[DFT-PBEsol] H impurity at the Σ9 (114)[1-10] symmetric tilt grain boundary in face-centered cubic Cu, one solute atom per 1.08 nm² (remark: the same calculation in r2SCAN missed its lab check): segregation energy at the most stable site, relative to an interstitial site in bulk Cu (negative = favorable segregation) = -0.11 eV